With r2SCAN, we obtain for KRhPaS$_{3}$ (Cmcm, no. 63) a unscreened plasma energy of free electrons of 1.66 eV, a least unscreened plasma energy over polarisations of 0.06 eV, a lowest plasmon of 1.51 eV, an interband onset of 0.55 eV, a width of clear window above plasmon of 0.00 eV and a sunlight absorbed by an opaque piece of 68 %.